Calculated properties

Crystal  Symmetry  Case  Functional  Remark  Result
Co  P63/mmc  free-standing 1.7 nm thick (10-10) film, 16 atomic layers, both faces Co-terminated and cut 0.71 Å above the next layer, 300 K, current along [1-210]  RPBE on rescaled PBEsol geometries  not checked against measurements  ballistic conductance per width 24.3 G₀/nm; ballistic conductance per cross-sectional area 1.08 ×10¹⁵ S/m²; ratio to the bulk's ballistic conductance per area 1.01; ratio to the bulk's conductivity (at the same constant relaxation time) 1.01; share of the ballistic conductance in the majority spin channel 46 %
rutile titanium(IV) oxide  P4_2/mnm  Ni-for-Ti substitution, spin magnetic moments of 1 and 0 μB in charge states +1 and 0, respectively  DD-r²SCAN  one charge is never the lowest (negative U); the spin is unsure; the same atoms are lower as another defect; depends on the cell's size  mass-weighted displacement ΔQ between the charge states (+1/0) 3.26 amu^½ Å; largest displacement of an atom between the charge states (+1/0) 0.28 Å
hafnium zirconate (HfZrO4)  Pc  Al-for-Hf substitution paired with an Al-for-Hf substitution, polar orthorhombic phase, Hf and Zr in alternate (001) planes, charge -1, spin 1/2, about C1 symmetry, nucleus: Al with 6 O at 1.86 to 2.03 Å, part of the defect, 1.86 Å from the atom with the most spin  HSE06  this charge is never the stable one  quadrupole coupling eQVzz/h of ²⁷Al -5.95 MHz; field-gradient asymmetry η 0.53; net spin on the atom (in its Voronoi cell) -0.009 electrons; net s spin on the atom (in its PAW sphere) -0.003 electrons; net p spin on the atom (in its PAW sphere) -0.005 electrons; net d spin on the atom (in its PAW sphere) -0.001 electrons
nickel disilicide (NiSi2)  Fm-3m  Ru-for-Si substitution, chemical potentials bounded by the elemental phases or spontaneous vacancy formation, competing compounds not considered  PBEsol on r²SCAN geometries  not checked against measurements  solution energy (Ni-rich, Ru from bulk Ru) -0.61 eV; solution energy (Si-rich, Ru from bulk Ru) 0.07 eV
alpha-quartz germanium(IV) oxide  -  O vacancy defect paired with an O vacancy defect, charge state 0  r2SCAN  the vacancy's electrons may be shared out unevenly  Bader charge of O (one atom 1.8 Å from the defect's centre) -1.25 e; Bader charge of Ge (one atom 1.9 Å from the defect's centre) 1.91 e; Bader charge of Ge (one atom 2.1 Å from the defect's centre) 1.89 e; Bader charge of Ge (one atom 2.2 Å from the defect's centre) 1.91 e; Bader charge of O (mean over 2 atoms 2.5 Å from the defect's centre) -1.26 e; Bader charge of Ge (one atom 3.0 Å from the defect's centre) 1.89 e
reaction in which water breaks the Si-F bond of aqueous Si(OH)3-F  -  1 extra explicit H2O, pure water, associative mechanism  B3LYP-D4/C-PCM  this method missed its lab check  Gibbs energy rise at 25 °C (between the two points that set ωB97M-V's barrier) 95.3 kJ/mol
an As dangling bond (backed by two Ga and one As) near the interface of Al2O3 on As-terminated GaAs(001)  -  1.2 Å into the GaAs from interface 1, the upper As-terminated (001) face of GaAs against Al2O3, total charge -1, reaction: As-H + H in a bond of the channel → bare As + H2  HSE06 + transition-state theory with a kT/h prefactor  one path at one site in one model; the bonds that change differ from those named; more than one step, with one saddle converged; not checked against measurements  log10 of the zero-point-corrected forward rate per second (at 125 °C) -3.9; log10 of the zero-point-corrected forward rate per second (at 400 °C) 3.2; log10 of the zero-point-corrected reverse rate per second (at 125 °C) -2.5; log10 of the zero-point-corrected reverse rate per second (at 400 °C) 4.0
O2 adsorbed on clean zinc-blende ZnS(110)  -  molecular adsorption, coverage 0.82 nm⁻²  r²SCAN+rVV10  -  net Bader charge on the adsorbate -0.02 e; vacuum level shift on adsorption -0.12 eV; magnitude of the adsorbate's Hirshfeld spin moment 1.95 μB
a-GaZnO (Ga:Zn = 1:5)  -  H atom (of a hydroxyl; nearest O at 0.994 and 1.74 Å; its O has Zn at 2.00 Å (which has 4 O), Zn at 2.00 Å (4 O), Zn at 2.20 Å (3 O)) at interstitial H (charge -1; as a hydroxyl; nearest metals Zn at 2.3 Å, Zn at 2.3 Å, Zn at 2.4 Å, Zn at 2.6 Å and Zn at 2.9 Å)  HSE06 on r²SCAN geometries  such values missed their lab check, which had only other elements; a learned potential made the glass; it may ionize in a larger cell; metals trap two of the electrons, and in HSE06 such forms are almost never as stable as charge +1; includes a lasting rearrangement of the glass  quadrupole coupling C_Q of ²H 0.207 MHz; field-gradient asymmetry η 0.03
α-cristobalite SiO2(101) surface with 4.9 OCH3 groups per nm²  -  surface C atom (bonded to 3 H, and to C of the adsorbate; 2.0 Å above the adsorbate-free surface's top heavy atom) beside reacted InMe3 (split into C2H6In (on O) and C2H6 (with CH3 from the slab, with no bond to the surface)), adsorbed at an areal density of 0.61/nm²  HSE06 ΔSCF on r²SCAN+rVV10 geometries  its lab check passed, but had no case like this; other products may be lower  core-level C 1s binding energy (from the vacuum level of the adsorbate-free surface, calibrated to one measured line) 289.86 eV
gallium aluminum antimonide (GaAlSb2)  P-4m2  H in an interstitial position, ordered alloy  HSE06  -  distance from the H atom to its nearest neighbour, Sb (charge +1) 1.76 Å; distance from the H atom to its nearest neighbour, Al (charge -1) 1.83 Å
β-Si3N4(0001) with 6.0 NH2 and 6.0 NH per nm²  -  band of the C-C stretch of CH bonded to two C and Ru (mixed with the skeletal bend at CH bonded to two C and Ru; C-C stretch of CH2 bonded to two C; the lower in wavenumber of 2 such; one mode per cell) at the reacting site after the step Ru(chd)(CO)3 → Ru(chd)(CO)2* + CO (chd = 1,3-cyclohexadiene), 1.5 nm² cell  PBEsol  not checked against measurements; the product may have lower forms  infrared intensity (per cell, field normal to the surface) 0.2 km/mol
CoCl2(ads) → CoCl(ads) + Cl(ads) on Si-terminated CoSi2(111), N(CH3)2-precovered at 3.6 nm⁻²  -  surface cell area 1.12 nm²  optB88-vdW//rev-vdW-DF2  the same calculation in rev-vdW-DF2 missed its lab check on clean surfaces' barriers; the layer rearranges into a higher form than its reference, and a lower one may exist  activation barrier from the adsorbed reactant 0.36 eV; reverse activation barrier from the separately adsorbed products 1.02 eV; energy of the transition state relative to the gas-phase reactant -2.94 eV; energy of the transition state less that on the clean surface, both relative to the gas 0.17 eV
amorphous InGaZnO4 of low density (4.75 g/cm³)  -  In atom (neighbours O at 2.11, 2.12, 2.15, 2.16 and 2.21 Å; nearest metal Ga at 3.00 Å; 5.48 Å from the defect) at an O vacancy holding one H (charge 0; as H on metal; the missing O was bonded to 2 In and 1 Zn; nearest metals In at 1.6 Å, Zn at 2.4 Å, In at 2.4 Å, Ga at 3.0 Å and In at 3.7 Å)  LAK on r²SCAN geometries  a learned potential made the glass; it may ionize in a larger cell; this form is never the stable one in HSE06  net s spin on the atom (in its PAW sphere) 0.006 electrons; net p spin on the atom (in its PAW sphere) 0.003 electrons; net d spin on the atom (in its PAW sphere) 0.001 electrons
amorphous indium gallium zinc oxide with an atomic ratio of In:Ga:Zn = 2:3:1  -  Ga atom (bonded to 5 O; 3.10 Å from the defect) at an O vacancy holding one H (charge +1; as H on metal; the missing O was bonded to 2 In and 2 Ga; nearest metals In at 2.1 Å, Ga at 2.2 Å, Ga at 2.4 Å, In at 2.5 Å and Zn at 2.9 Å)  r2SCAN  not checked against measurements; a learned potential made the glass; without the cell's charged background, about 0.2 eV higher per unit of positive charge; with the core hole its sign may differ  initial-state Ga 1s binding-energy shift (relative to its element's mean in the defect-free film) 0.08 eV; initial-state Ga 1s binding-energy shift (relative to the same atom without the defect) 0.05 eV
aluminium nitride (AlN)  P6_3mc  mode I cleavage on (10-11), wurtzite, cleaved between planes 0.39 Å apart, Al-terminated on both faces  r2SCAN  -  traction (at a rigid opening of 0.15 Å) 29.1 GPa; traction (at a rigid opening of 0.3 Å) 45.7 GPa; traction (at a rigid opening of 0.45 Å) 53.8 GPa; traction (at a rigid opening of 0.6 Å) 56.4 GPa; traction (at a rigid opening of 0.8 Å) 54.6 GPa; traction (at a rigid opening of 1.05 Å) 48.0 GPa
CCHCHC(C)C on O-precovered Ir(211) (3.7 O/nm²)  -  surface cell area 1.09 nm²  RPBE//rev-vdW-DF2  the same calculation in rev-vdW-DF2 missed its lab check on clean surfaces  formation energy (against CH4(g) and H2(g)) 10.04 eV; change in adsorption energy from the clean surface (positive if weaker) 1.73 eV
hydroxyl-covered monoclinic ZrO2(001) with 7.5 bridged OH groups per nm²  -  band of the O-H stretch of hydrogen-bonded OH bonded to two Zr (2 modes per cell) at the reacting site before the step O-H* + HfCl4 → O-HfCl3* + HCl, cell area 1.1 nm²  rev-vdW-DF2  not checked against measurements  infrared intensity (per cell, field normal to the surface) 7.8 km/mol
scandium ad-atom on a single freestanding sheet of 2H-phase MoTe2  -  -  dielectric-dependent range-separated hybrid r²SCAN  -  most stable charge with Fermi level in mid gap 1 e; highest stable charge 2 e; lowest stable charge -1 e
reaction SiH3N(CH3)2* → SiH2N(CH3)2* + H* on Si-terminated tetragonal MoSi2(112) precovered with 1.8 C6H6 per nm²  -  surface cell area 1.65 nm²  RPBE//rev-vdW-DF2  the barrier may be too high, as the path starts above the reactants' lowest state; any barrier to entering the layer is left out  energy of the transition state relative to the gas-phase reactant 0.91 eV
Si(100)-2×1 with the dangling bond of every dimer atom saturated by one F  -  etch step F2(g) → F (on a further Si) + F (on the site's neighbour Ge and the site's own Si), with the surface's Ge-Si (the named bond) parted (the first reaction of F2 near the Si-Ge back bond of (*Ge)(*Si)(*SiF)SiF; Ge in place of one of the site's Si neighbours), 1.18 nm² surface cell  RPBE//r²SCAN+rVV10  not checked against measurements  adsorption energy before reaction (negative if bound) 0.27 eV; reaction energy (from the separated reactants to the product) -4.95 eV
amorphous indium gallium zinc oxide with an atomic ratio of In:Ga:Zn = 2:1:3  -  Zn atom (bonded to 5 O; 3.39 Å from the defect) at an O vacancy holding one H (charge +1; as H on metal; the missing O was bonded to 2 In and 1 Ga; nearest metals In at 2.1 Å, In at 2.3 Å, Ga at 2.7 Å, Zn at 3.0 Å and Ga at 3.2 Å)  LAK on r²SCAN geometries  such values missed their lab check; a learned potential made the glass; includes a lasting rearrangement of the glass  quadrupole coupling C_Q of ⁶⁷Zn 11.1 MHz
ferroelectric strontium bismuth tantalum oxide  -  F in an interstitial position  r²SCAN with HSE06 band edges  a lower state may be missing  zero phonon line (electron capture at charge 0) 2.49 eV; relaxation energy (electron capture at charge 0) 1.58 eV; mean phonon energy (electron capture at charge 0) 53 meV; lower bound on the Huang Rhys factor (electron capture at charge 0) 29.6; classical barrier to nonradiative capture (electron capture at charge 0) 0.13 eV; emission width at 300 K (electron capture at charge 0) 0.78 eV
cubic Y2O3  Ia-3  Bi on Y's site, charge -3, spin 1/2, on the Y site with 6 O at a mean 2.28 Å, about C1 symmetry, nucleus: O with 3 Y at 2.20 to 2.26 Å and 1 Bi at 2.36 Å, 2.36 Å from the atom with the most spin  HSE06  this charge is never the stable one  isotropic ¹⁷O hyperfine coupling a -16.4 MHz; axial ¹⁷O hyperfine coupling b (A∥ = a + 2b) -7.79 MHz; quadrupole coupling eQVzz/h of ¹⁷O -2.88 MHz; field-gradient asymmetry η 0.25; net spin on the atom (in its Voronoi cell) 0.061 electrons; net s spin on the atom (in its PAW sphere) 0.002 electrons